Simulation summary

crystal  symmetry  system  method  remark  result
substitutional Nb_Hf defect at the (100) 180° domain wall of Pca2_1 HfO₂  -  tetragonal order reversed, polar layers in registry, q = +1 e, defect site (0, 0, 0) referred to the non-polar parent cell, 1 defect / 51 Å² of wall  HSE06 on r2SCAN+rVV10 geometries  not checked against measurements; uncorrected for its images' field, which can attract the wall  binding energy to the wall (positive if they attract) 0.098 eV; size of its energy difference between the two domains 0.002 eV
atomic N adsorbed on Ge(110), with one H on each top Ge atom  -  coverage 0.74 per nm², reacted: NH2 (with H2 from the surface, on Ge)  ωB97M-V//r2SCAN+rVV10  not checked against measurements; other products may be lower  reactive adsorption energy from the gas (negative if exothermic) -4.67 eV
InAl₃As₄  P4̄3m  Ir-on-In substitution (Ir_In), ordered structure, atoms exchanged with the bulk elements  HSE06  a hybrid suits this metal reservoir poorly; not checked against measurements  formation energy with Fermi level at valence band top (charge -3) 7.74 eV
hydroxylated m-ZrO₂(1̄11) surface with 4.5 nm⁻² of bridging OH  -  reaction O-Ti(NMe2)3* + H2O → O-Ti(NMe2)2(OH)* + HNMe2 (co-reactant's ligand exchange; following O-H* + Ti(NMe2)4 → O-Ti(NMe2)3* + HNMe2; the grafted Ti is bonded to two O of the surface), 1.33 nm² surface cell  r2SCAN+rVV10  -  H-N distance at the transition state (a bond that the reaction forms) 1.34 Å; Ti-O distance at the transition state (a bond that the reaction forms) 2.49 Å; O-H distance at the transition state (a bond that the reaction breaks) 1.18 Å; Ti-N distance at the transition state (a bond that the reaction breaks) 2.13 Å; lower bound on the transition state's imaginary frequency 897 cm-1
boron nitride  F4̄3m  N knock-on, one simulation of a primary knock-on atom with 4 bonds to boron, 0 K cell of 184 atoms, launched with 97.2 eV roughly 3° off [1̄1̄1̄] and 3° from head-on toward a bonded neighbor, launch line passing 0.1 Å from the boron atom 1.6 Å ahead  PBEsol on r2SCAN geometries  not checked against measurements; run without spin, though a magnetic state lies lower  energy stored in the relaxed damage 19.33 eV
amorphous In-Ga oxide (In:Ga = 2:1)  -  O atom (bonded to 3 In and 1 Ga; 3.84 Å from the defect) at an O vacancy (charge +2; the missing O was bonded to 3 In; nearest metals In at 2.2 Å, In at 2.3 Å, In at 2.5 Å, In at 3.4 Å and In at 3.4 Å)  HSE06 on r2SCAN geometries  such values missed their lab check; a learned potential made the glass  quadrupole coupling C_Q of ¹⁷O -2.69 MHz
diamond cubic silicon  -  Fe–Ga complex (Feᵢ–Ga_Si), total magnetic moment 4 μB for q = +1 and 3 μB for q = 0  r²SCAN  such values missed their lab check  emission width at 0 K (electron capture at charge +1) 0.09 eV
amorphous oxide with a metal composition of In:Ga:Zn = 1:4:1  -  Ga atom (with a share of the trapped electrons; neighbours O at 1.93, 1.95 and 2.14 Å; H at 1.80 Å; nearest metal Ga at 2.47 Å; 1.28 Å from the defect) at an O vacancy holding one H (charge -1; as H on metal; the missing O was bonded to 2 Ga and 1 Zn; nearest metals Ga at 1.3 Å, Ga at 1.7 Å, Zn at 2.1 Å, Ga at 3.0 Å and Ga at 3.5 Å)  LAK ΔSCF on r2SCAN geometries  not checked against measurements; a learned potential made the glass; metals trap two of the electrons, and in HSE06 such forms are almost never as stable as charge +1; without the cell's charged background, about 0.2 eV higher per unit of positive charge  core-level Ga 2p binding-energy shift (relative to its element's mean in the defect-free film) -0.51 eV
oxidative attack of peracetic acid on the Si–Sn bond of SiH₃–SnH₃ (a cluster mimicking SiGeSn) in aqueous medium  -  with 3 extra water molecules treated explicitly, 1 mol L⁻¹ etchant, oxidation via a multistep mechanism  ωB97M-V/C-PCM//B3LYP-D4  this method missed its lab check; the change with temperature is unreliable  log10 of the Eyring rate per bond in s⁻¹ (80 °C, 1 mol/L of etchant) -4.8
α-alumina  R3̄c  Cu–La complex (Cuᵢ–La_Al), charge 0, spin 1/2, about C1 symmetry, nucleus: Cu with 3 O at 1.95 to 2.00 Å and 1 Al at 2.17 Å, part of the defect and with the most spin  HSE06  transition-metal guests' couplings missed their lab check; this charge is never the stable one  principal ⁶³Cu hyperfine value (smallest in size) 2857 MHz; principal ⁶³Cu hyperfine value (middle in size) 2894 MHz; principal ⁶³Cu hyperfine value (largest in size) 3052 MHz; core-polarization part of the isotropic ⁶³Cu hyperfine coupling 18.0 MHz
a 2-atom Ag cluster on α-cristobalite SiO2(101) with 2.4 OSiMe3 and 2.4 OH per nm²  -  lowest form found, unreacted with the surface  rev-vdW-DF2  the same calculation in r2SCAN+rVV10 missed its lab check; an atom lies within the surface  binding energy per atom against isolated adatoms (positive if bound) 0.90 eV; energy to detach one atom as an isolated adatom 1.81 eV; energy per atom relative to the bulk metal 1.55 eV; binding energy per atom against free atoms (positive if bound) 1.21 eV
VO(NH₃)(OH)(H₂O)₃⁺ (aq)  -  distorted octahedron, spin multiplicity 2  ωB97M-V/SMD//B3LYP-D4 with no outer waters  -  spin population on V 1.12
H₂* → 2 H* on Rh(211) with 2.2 nm⁻² of preadsorbed hexafluoroacetylacetonate  -  1.78 nm² cell, hfac: hexafluoroacetylacetonate  harmonic transition-state theory on RPBE//rev-vdW-DF2  the layer rearranges into a lower form than its reference; the search may have missed a lower arrangement of the layer  log10 of the backward rate constant in s⁻¹ (300 °C, per site at unit coverages) 7.0
O vacancy near the a-Al₂O₃/SnO(001) interface  -  6.1 Å from interface 2 in a-Al₂O₃, coordinated by 3 Al  HSE06+D3(BJ)  one site in one model; one charge is only metastable; not converged with the cell's size; this method missed its lab check  transition level above valence band of SnO (+1/0) -0.02 eV; transition level below conduction band of SnO (+1/0) 0.26 eV; transition level above valence band of amorphous Al2O3 (+1/0) 3.35 eV; transition level below conduction band of amorphous Al2O3 (+1/0) 2.09 eV
InGaZnO₄ (amorphous, low density, 5.53 g/cm³)  -  O atom (bonded to 1 In, 1 Ga and 1 Zn; 3.03 Å from the defect) at two interstitial H from a split H2 (charge 0; as one H on metal and a hydroxyl; the metals nearest to either H are Zn at 1.7 Å, Zn at 1.7 Å, Zn at 2.3 Å, Ga at 2.4 Å and Ga at 2.6 Å)  HSE06 on r2SCAN geometries  such values missed their lab check; a learned potential made the glass  quadrupole coupling C_Q of ¹⁷O 3.99 MHz
a 5-atom Rh cluster on hydroxylated monoclinic HfO2(-111), with 2.3 terminal OH and 2.3 bridging OH per nm²  -  unreacted with the surface  r2SCAN+rVV10  this method missed its lab check  energy of the heaped or upright form less the flat-lying form -0.53 eV